Computed values

* Ga₃Sb₂As (space group #44), neutral F interstitial, 30-atom cell, μi = μi(pure element): PBEsol formation energy -2.04 eV
* BaPbSO₆ (space group #216), neutral vacant S site, 36-atom cell, μi = μi(pure element): r²SCAN+rVV10 (remark: doubtful: it includes the strain energy of another functional's geometry) formation energy 7.04 eV
* ordered Sn₂.₂₅Si₀.₇₅O₄ (space group #21), neutral H interstitial, 28-atom cell, μi = μi(pure element): PBEsol formation energy 1.14 eV
* Ti (space group Fm-3m), neutral Ti vacancy, 36-atom cell, from the pure elements: GFN1-xTB (tight binding) formation energy 0.67 eV; vs lab value: Ti (P63/mmc): vacancy formation energy = 1.27 eV